PBEsol run on ordered Hf0.5Zr0.5SnO4 [C2, no. 5] finished: mean electronic dielectric constant ε_∞ = 5.127, directionally averaged long-wavelength refractive index = 2.264
r²SCAN run on InGaS2Te [Cc] finished: mean electronic dielectric constant ε_∞ = 5.639, directionally averaged long-wavelength refractive index = 2.375
r²SCAN run on ordered ZnS0.75Te0.25 [Cm, no. 8] finished: mean electronic dielectric constant ε_∞ = 6.030, directionally averaged long-wavelength refractive index = 2.456
SG4 run on Lu2C3N6 [R-3c, no. 167], +1.6% uniaxial deformation along [1-100] finished: mean electronic dielectric constant ε_∞ = 3.856, directionally averaged long-wavelength refractive index = 1.964
EV93 run on BaZrAsPO8 [Cm], -2.4% biaxial strain in the (001) plane, other dimensions held finished: mean electronic dielectric constant ε_∞ = 3.121, directionally averaged long-wavelength refractive index = 1.767
r²SCAN run on beta-aluminium titanate finished: mean electronic dielectric constant ε_∞ = 3.851, directionally averaged long-wavelength refractive index = 1.962; vs experimental value: refractive index = 1.98 (orthorhombic, at 589 nm, least principal value)
r²SCAN run on Na2TiSe3 [Imm2, no. 44], at the lattice parameters of Ag2TiSe3 finished: mean electronic dielectric constant ε_∞ = 4.607, directionally averaged long-wavelength refractive index = 2.146
r2SCAN+D4 run on ordered In0.2Ga0.8As [I-4m2, no. 119] (remark: doubtful) finished: mean electronic dielectric constant ε_∞ = 11.85, directionally averaged long-wavelength refractive index = 3.442
r2SCAN+D3(BJ)-ATM run on KCaBiI6 [P312, no. 149] finished: mean electronic dielectric constant ε_∞ = 3.851, directionally averaged long-wavelength refractive index = 1.962, extraordinary minus ordinary refractive index = -0.130
PBEsol run on RbIn2IBr2 [I4/mmm, no. 139] finished: mean electronic dielectric constant ε_∞ = 4.920, directionally averaged long-wavelength refractive index = 2.218
PBEsol run on ordered Sc0.5In0.5N [Pmma, no. 51] (remark: doubtful) finished: mean electronic dielectric constant ε_∞ = 7.562, directionally averaged lattice thermal conductivity κ_L at 300 K = 22.28 W/(m K), isotropic average of the lattice thermal conductivity tensor at 300 K in the absence of isotopic disorder = 22.31 W/(m K), directionally averaged long-wavelength refractive index = 2.750
r²SCAN run on potassium tricyanomethide [P-1, no. 2] finished: mean electronic dielectric constant ε_∞ = 2.321, directionally averaged long-wavelength refractive index = 1.524